| formula | symmetry | theory | effective mass of holes in the b direction [m0] | mh* along a [m0] | out-of-plane hole effective mass (⊥ ab) [m0] |
|---|---|---|---|---|---|
| Rb3Dy2TmS6 | C2/m | r2SCAN+rVV10 | 0.63 | 0.64 | 4.5 |